SnAlCaN3 [#9]
functional: HSE06
net magnetic moment μ: 0.0 μB per atom

Zn2P2S6 [#148]
functional: optB86b-vdW
net magnetic moment μ: 0.0 μB per atom